First-principles data

[r2SCAN] PtFeO₂, thin film exposing the (112̄0) face, thickness: approx. 8 Å, indexing: ordered cell, substitution: Ni for outermost Fe (remark: doubtful: the cells may be in different spin or electronic states, so their differences needn't come from the stated change): work function = 4.54 eV
[r2SCAN] YNi₂SiP(1 0 0) surface (I4mm, no. 107), 3.9 Å thin film: work function = 3.95 eV
[optB88-vdW] In₃AsSb₂(0 1 0) surface (C2/m, no. 12), 8.9 Å thin film: work function = 4.42 eV
[HSEsol] Sr2Ni2As2N (C2/m), (010) surface, 9.9 Å film: work function = 3.84 eV
[PBEsol] ZrAuAl2, (001) film, about 13 Å thick (on the ordered crystal's own axes), with Sn for the outermost Al: work function = 4.55 eV
[LDA] VMo₄(0 0 1) surface (C2/m, no. 12), 10.7 Å thin film: work function = 4.15 eV
[r2SCAN+SOC] Sc6PdSi2 (P-62m), (10-10) surface, 6.3 Å film: work function = 2.97 eV
[HSE06] V₉Cu(0 1 0) surface (Cmmm, no. 65), 4.0 Å thin film: work function = 4.42 eV
[PBEsol] RbKPtTe₂(1 0 0) surface (Imm2, no. 44), 6.0 Å thin film: work function = 3.54 eV
[PBEsol] CaMgAu₂, thin film exposing the (101̄0) face, thickness: approx. 9 Å, indexing: ordered cell, substitution: Zn for outermost Au: work function = 3.47 eV
[r2SCAN] FePdP(1 0 0) surface (P4/nmm, no. 129), 7.2 Å thin film: work function = 4.97 eV
[PBEsol] chromium aluminum carbide (Cr₂AlC) (R3̄m, no. 166), (112̄0) slab, 5.6 Å thin film: work function = 4.11 eV